Computed values

isolated neutral Sr–Ir diatomic system, lowest electronic state identified by scalar-relativistic r²SCAN → ε$_{HOMO}$(R = 1.4 Å) -3.07 eV, ε$_{HOMO}$(R = 1.5 Å) -3.16 eV, ε$_{HOMO}$(R = 1.6 Å) -3.30 eV, ε$_{HOMO}$(R = 1.8 Å) -3.67 eV, ε$_{HOMO}$(R = 2 Å) -3.48 eV, ε$_{HOMO}$(R = 2.2 Å) -3.81 eV
isolated neutral Cu–Os diatomic system, lowest electronic state identified by scalar-relativistic r²SCAN → ε$_{HOMO}$(R = 0.8 Å) -4.72 eV, ε$_{HOMO}$(R = 0.9 Å) -4.77 eV, ε$_{HOMO}$(R = 1 Å) -4.79 eV, ε$_{HOMO}$(R = 1.1 Å) -4.75 eV, ε$_{HOMO}$(R = 1.2 Å) -4.09 eV, ε$_{HOMO}$(R = 1.3 Å) -4.12 eV
isolated neutral Si–Sn diatomic system, lowest electronic state identified by scalar-relativistic r²SCAN → ε$_{HOMO}$(R = 2.2 Å) -5.03 eV
isolated neutral Ru–Bi diatomic system, lowest electronic state identified by scalar-relativistic r²SCAN → ε$_{HOMO}$(R = 1.5 Å) -4.14 eV, ε$_{HOMO}$(R = 1.6 Å) -4.31 eV, ε$_{HOMO}$(R = 1.8 Å) -4.42 eV, ε$_{HOMO}$(R = 2 Å) -4.33 eV, ε$_{HOMO}$(R = 2.2 Å) -4.28 eV, ε$_{HOMO}$(R = 2.4 Å) -4.29 eV
an isolated pair of neutral Y and Te atoms, lowest electronic state found by scalar-relativistic r²SCAN → ε$_{HOMO}$(R = 0.8 Å) -3.52 eV, ε$_{HOMO}$(R = 0.9 Å) -3.40 eV, ε$_{HOMO}$(R = 1 Å) -3.13 eV, ε$_{HOMO}$(R = 1.1 Å) -2.74 eV, ε$_{HOMO}$(R = 1.2 Å) -3.63 eV, ε$_{HOMO}$(R = 1.3 Å) -3.74 eV
isolated neutral P–Zn diatomic system, lowest electronic state identified by scalar-relativistic r²SCAN → ε$_{HOMO}$(R = 0.2 Å) -4.06 eV, ε$_{HOMO}$(R = 0.25 Å) -3.74 eV, ε$_{HOMO}$(R = 0.3 Å) -3.26 eV, ε$_{HOMO}$(R = 0.35 Å) -2.15 eV, ε$_{HOMO}$(R = 0.4 Å) -1.94 eV, ε$_{HOMO}$(R = 0.45 Å) -2.17 eV
isolated neutral Co–Kr diatomic system, lowest electronic state identified by scalar-relativistic r²SCAN → ε$_{HOMO}$(R = 0.25 Å) -2.32 eV, ε$_{HOMO}$(R = 0.3 Å) -3.03 eV, ε$_{HOMO}$(R = 0.35 Å) -4.73 eV, ε$_{HOMO}$(R = 0.4 Å) -4.31 eV, ε$_{HOMO}$(R = 0.45 Å) -4.75 eV, ε$_{HOMO}$(R = 0.5 Å) -3.79 eV
isolated neutral H–Sb diatomic system, lowest electronic state identified by scalar-relativistic r²SCAN → ε$_{HOMO}$(R = 0.6 Å) -6.07 eV, ε$_{HOMO}$(R = 0.7 Å) -6.27 eV, ε$_{HOMO}$(R = 0.8 Å) -6.22 eV, ε$_{HOMO}$(R = 0.9 Å) -6.07 eV, ε$_{HOMO}$(R = 1 Å) -5.95 eV, ε$_{HOMO}$(R = 1.1 Å) -5.88 eV
an isolated pair of neutral Si and Sr atoms, lowest electronic state found by scalar-relativistic r²SCAN → ε$_{HOMO}$(R = 1.8 Å) -3.26 eV, ε$_{HOMO}$(R = 2 Å) -3.03 eV, ε$_{HOMO}$(R = 2.2 Å) -3.16 eV, ε$_{HOMO}$(R = 2.4 Å) -3.43 eV, ε$_{HOMO}$(R = 2.6 Å) -3.59 eV
isolated neutral Sc–Ti diatomic system, lowest electronic state identified by scalar-relativistic r²SCAN → ε$_{HOMO}$(R = 1.8 Å) -3.04 eV, ε$_{HOMO}$(R = 2 Å) -3.04 eV
an isolated pair of neutral Ta atoms, lowest electronic state found by scalar-relativistic r²SCAN → ε$_{HOMO}$(R = 0.9 Å) -5.49 eV, ε$_{HOMO}$(R = 1 Å) -5.01 eV, ε$_{HOMO}$(R = 1.1 Å) -4.76 eV, ε$_{HOMO}$(R = 1.2 Å) -4.66 eV, ε$_{HOMO}$(R = 1.3 Å) -4.10 eV, ε$_{HOMO}$(R = 1.4 Å) -3.45 eV
isolated neutral As–Cd diatomic system, lowest electronic state identified by scalar-relativistic r²SCAN → ε$_{HOMO}$(R = 0.3 Å) -4.45 eV, ε$_{HOMO}$(R = 0.35 Å) -2.36 eV, ε$_{HOMO}$(R = 0.4 Å) -4.31 eV, ε$_{HOMO}$(R = 0.45 Å) -1.97 eV, ε$_{HOMO}$(R = 0.5 Å) -2.30 eV, ε$_{HOMO}$(R = 0.6 Å) -2.33 eV
isolated neutral Li–Sr diatomic system, lowest electronic state identified by scalar-relativistic r²SCAN → ε$_{HOMO}$(R = 2.4 Å) -2.68 eV, ε$_{HOMO}$(R = 2.6 Å) -2.47 eV, ε$_{HOMO}$(R = 2.8 Å) -2.72 eV, ε$_{HOMO}$(R = 3 Å) -2.76 eV
isolated neutral Cd–Lu diatomic system, lowest electronic state identified by scalar-relativistic r²SCAN → ε$_{HOMO}$(R = 1.5 Å) -4.27 eV, ε$_{HOMO}$(R = 1.6 Å) -4.16 eV, ε$_{HOMO}$(R = 1.8 Å) -3.88 eV, ε$_{HOMO}$(R = 2 Å) -3.65 eV, ε$_{HOMO}$(R = 2.2 Å) -3.83 eV, ε$_{HOMO}$(R = 2.4 Å) -3.66 eV
isolated neutral S–Ta diatomic system, lowest electronic state identified by scalar-relativistic r²SCAN → ε$_{HOMO}$(R = 2 Å) -4.57 eV
isolated neutral K–Bi diatomic system, lowest electronic state identified by scalar-relativistic r²SCAN → ε$_{HOMO}$(R = 0.3 Å) -4.45 eV, ε$_{HOMO}$(R = 0.35 Å) -4.38 eV, ε$_{HOMO}$(R = 0.4 Å) -3.42 eV, ε$_{HOMO}$(R = 0.45 Å) -2.91 eV, ε$_{HOMO}$(R = 0.5 Å) -2.93 eV, ε$_{HOMO}$(R = 0.6 Å) -3.18 eV